Simulation summary

With r2SCAN shifted to the HSE06 gap, we obtain for BaTbNpO6 (space group P-31c) a refractive index for 589 nm light polarised normal to the c axis of 2.07 and a refractive index n in the crystallographic c direction at λ = 589 nm of 1.93. Calculations on SrCaZn (space group I4mm) with DFT (r2SCAN) yield a Zn 3d electron count per atom (filled states) of 10 and a DOS-weighted average of E − EF over occupied Zn 3d states of -7.14 eV.